Computed values

* reaction Ir(EtCp)(cod)* → Ir(EtCp)* + cod* on Ir(111) precovered with 3.7 CO per nm², 1.61 nm² cell, cod: 1,5-cyclooctadiene: r²SCAN+rVV10//rev-vdW-DF2 (remark: the same calculation in rev-vdW-DF2 missed its lab check on clean surfaces' barriers; the barrier may be too high, as the path starts above the reactants' lowest state; a lower path, on which other bonds change too, may exist; DFT didn't follow the whole path; it binds differently on the clean surface; the clean surface's value is doubtful) ΔΔE_TS (covered − clean, each vs. gas phase) 0.05 eV
* amorphous In-Ga-Zn oxide (In:Ga:Zn = 1:3:2), O atom (neighbours Ga at 1.84 Å (which has 4 O), Ga at 1.84 Å (4 O), Zn at 1.99 Å (4 O)), defect-free, quenched sample 8, 1 eV broadening, energy scale calibrated to ZnO's measured peak: r²SCAN with half a core hole (remark: such values missed their lab check; a learned potential made the glass) E_onset (O K-edge, σ = 0.25 Mb) 532.64 eV, normalized first moment of the O K-edge XAS spectrum over 528–548 eV 539.28 eV, energy of the 1st of 3 peaks in the oxygen K-edge X-ray absorption spectrum 535.1 eV, O K-edge photoabsorption peak location (no. 2 of 3) 539.4 eV, O K-edge XANES peak position (peak 3 of 3) 544.2 eV